According to HSE06-D3(BJ)//r2SCAN+rVV10, the reaction Ru(tmm)(CO)3 → RuC7H6O3* (in which the surface's O-H bond parts; Ru(tmm)(CO)3 = tricarbonyl(trimethylenemethane)ruthenium) at a full inhibitor layer of (dimethylamino)trimethylsilane (bound by SiMe3(NMe2) + H* → SiC3H9* + C2H7N; 3.1 per nm²) on hydroxylated m-HfO2(-111) (2.3 terminal OH/nm², 2.3 bridging OH/nm²) (1.31 nm² cell) (remark: not checked against measurements; a higher saddle may lie on the way) has a transition-state energy (relative to the separated reactants) of 3.05 eV, an activation barrier (from the adsorbed state) of 3.52 eV and a shift of the transition-state energy by the inhibitor (inhibited less uninhibited surface, each at its best site) of 3.22 eV.